MoO₂F* dissociation to MoOF* + O* at the (111) surface of molybdenum by rev-vdW-DF2 (remark: this method missed its lab check) -> activation barrier from the adsorbed reactant 1.00 eV
CHCCHCO* dissociation to CCCHCO* + H* at the (101̄1) surface of ruthenium by optB88-vdW//rev-vdW-DF2 (remark: the same calculation in rev-vdW-DF2 missed its lab check) -> activation barrier from the adsorbed reactant 0.99 eV, energy of the transition state relative to the gas-phase reactant -3.99 eV
BN* + * → B* + N* on Ni/Si-terminated NiSi(111), with * a surface site by RPBE//rev-vdW-DF2 (remark: the barrier may be far too high, as the path may not begin at the reactant's lowest pose) -> activation barrier from the adsorbed reactant 1.52 eV
CH₃NCH* dissociation to CH₃NC* + H* at the (111) surface of rhodium by r2SCAN+rVV10//rev-vdW-DF2 (remark: the same calculation in rev-vdW-DF2 missed its lab check; the slab's lower magnetic state isn't used) -> activation barrier from the adsorbed reactant 0.75 eV
reaction Ir(EtCp)(chd)* → Ir(cyclo[C(CHCH3)CHCHCHCH])(chd)* + H* on Ir(211) precovered with 7.7 O per nm², 1.82 nm² cell, chd: 1,3-cyclohexadiene by RPBE//rev-vdW-DF2 (remark: DFT didn't follow the whole path) -> activation barrier from the adsorbed reactant 2.87 eV, energy of the transition state relative to the gas-phase reactant 2.87 eV